Calculations on the reaction Zn-O-H* + InMe3 → Zn-O-InMe2* + CH4 (next cycle's ligand exchange; following O-H* + ZnMe2 → O-ZnMe* + CH4 and then O-ZnMe* + H2O → O-Zn(OH)* + CH4; the grafted Zn is bonded to one O and one OH of the surface) on α-cristobalite SiO2(101) surface with 4.9 single silanol groups/nm² (computational cell spanning 1.63 nm^2) with transition-state theory on HSE06-D3(BJ)//r2SCAN+rVV10 with a ωB97M-V cluster correction (remark: r2SCAN+rVV10 missed its lab check on barriers; a lower path may exist) yield a base-10 logarithm of the forward reaction rate (s⁻¹ per vacant site) for the gaseous reactant at 1 Torr and 100 °C of 0.5, a base-10 logarithm of the forward reaction rate (s⁻¹ per vacant site) for the gaseous reactant at 1 Torr and 200 °C of 0.6, a base-10 logarithm of the forward reaction rate (s⁻¹ per vacant site) for the gaseous reactant at 1 Torr and 300 °C of 0.6 and a base-10 logarithm of the forward reaction rate (s⁻¹ per vacant site) for the gaseous reactant at 1 Torr and 400 °C of 0.7.